DFT results

Compound, System, Theory, Remark, Ti(attacked)–O(leaving) distance [Å], Distance from the molecule-derived O to the attacked Ti site [Å], Distance d(O–H) between the molecule's O and the H being transferred [Å], Interatomic distance between the departing O and the migrating H [Å]
TiO2 with an amorphous structure, "reaction Ti-O + H2O → Ti-OH + H-O of one molecule with one Ti-O bond, precursor state, intact molecule beside a representative 1.77 Å bond in a 155° Ti–O–Ti bridge, target Ti bound to 6 O, departing O to 2 Ti", r2SCAN+rVV10, a learned potential made the glass; other bonds change too, 1.80, 3.25, 1.02, 1.42